DFT results

LDA run on KRbLaBiSe4 (P2/m) (remark: doubtful: it includes the strain energy of another functional's geometry) finished: formation energy referenced to the P2/m phases of Rb2LaBiSe4 and K2LaBiSe4 = 6.684 meV atom⁻¹